Computed values

[rev-vdW-DF2] the reaction WF6* → WF5* + F* on Si-terminated tetragonal WSi2(112) precovered with 3.2 N(CH3)2 per nm², 1.24 nm² cell: length of the breaking W-F bond in the transition state = 2.79 angstrom, absolute value of the transition-state imaginary frequency, frozen slab = 69 cm-1, net QTAIM charge on the adsorbate in the transition state = -1.67 e, ΔZPE‡ (forward) = 0.01 eV